Calculated properties

Task: estimate the DFT-LDA result for Y substituting for In in TiAl3-type Pd3In [I4/mmm] (20% Y).
Answer: D(E) averaged from about 0.4 eV below to about 0.4 eV above E_F 0.516 states/eV per atom

Q: What does r²SCAN give for Cd2 Ga6 In1 Sr3 Zn3 [C2, no. 5]?
A: The D(E) averaged from about 0.4 eV below to about 0.4 eV above E_F is 0.317 states/eV per atom.

Task: estimate the DFT-LDA result for Cu1 Ga1 Sc1 [Pnma, no. 62].
Answer: D(E) averaged from about 0.4 eV below to about 0.4 eV above E_F 0.606 states/eV per atom

Task: estimate the TASK result for Bi2 Ca1 O6 Ru1 [R3, no. 146].
Answer: D(E) averaged from about 0.4 eV below to about 0.4 eV above E_F 0.285 states/eV per atom, spin polarisation near the Fermi level -99.78 % and maximum spin magnetic moment on a single atom 1.509 Bohr magnetons

Q: What does HSE give for ScTiNi4Ga2 [P-6m2]?
A: The D(E) averaged from about 0.4 eV below to about 0.4 eV above E_F is 0.478 states/eV per atom.

Task: estimate the r²SCAN result for Vac_Ca[0] in Ca1 In2 La1 Rh4 [P-6m2, no. 187] (calculated in a cell of 32 atoms).
Answer: D(E) averaged from about 0.4 eV below to about 0.4 eV above E_F 0.723 states/eV per atom

Q: What does r²SCAN+SOC give for V substituting for Ta in Ti3TaC2N2 [R-3m] (1 in 4)?
A: The D(E) averaged from about 0.4 eV below to about 0.4 eV above E_F is 0.379 states/eV per atom.

Task: estimate the HSE result for H_i[0] in Ag1 Au6 Sr2 Zn1 [C2/m, no. 12] (calculated in a cell of 30 atoms).
Answer: D(E) averaged from about 0.4 eV below to about 0.4 eV above E_F 0.284 states/eV per atom

Task: estimate the HISS result for I_Te in Ag1 In1 Se1 Te1 [R3m, no. 160] (1 of 7 replaced).
Answer: D(E) averaged from about 0.4 eV below to about 0.4 eV above E_F 0.168 states/eV per atom

Task: estimate the AM05 result for Al1 As1 In3 N3 [P3m1, no. 156].
Answer: D(E) averaged from about 0.4 eV below to about 0.4 eV above E_F 0.070 states/eV per atom

Task: estimate the r²SCAN result for F8 Ni1 Pd2 [C2/m, no. 12] (remark: not the ground state).
Answer: D(E) averaged from about 0.4 eV below to about 0.4 eV above E_F 0.383 states/eV per atom, spin polarisation near the Fermi level -34.76 % and maximum spin magnetic moment on a single atom 1.691 Bohr magnetons

Q: What does HSE give for In1 Sc1 Y1 Zn1 [F-43m, no. 216]?
A: The D(E) averaged from about 0.4 eV below to about 0.4 eV above E_F is 0.517 states/eV per atom.

Q: What does HSE give for Ga_Al in Al1 Ba2 O6 W1 [Fm-3m, no. 225] (1 of 4 replaced) (remark: doubtful: the cells may differ in a second way, such as a distortion that only some of them made, so their differences needn't come from the stated change)?
A: The D(E) averaged from about 0.4 eV below to about 0.4 eV above E_F is 0.231 states/eV per atom.

Q: What does r²SCAN+D3(BJ)-ATM give for Mg1 N1 Zr3 [Pmmm, no. 47]?
A: The D(E) averaged from about 0.4 eV below to about 0.4 eV above E_F is 0.568 states/eV per atom.

Task: estimate the DFT-LDA result for Sc2AgGa [P4/mmm].
Answer: D(E) averaged from about 0.4 eV below to about 0.4 eV above E_F 0.801 states/eV per atom

Q: What does DFT-LDA give for Sc_Zr in ordered Zr0.5Ti0.5Se2 [P2/m, no. 10] (1 of 4 replaced)?
A: The D(E) averaged from about 0.4 eV below to about 0.4 eV above E_F is 0.227 states/eV per atom.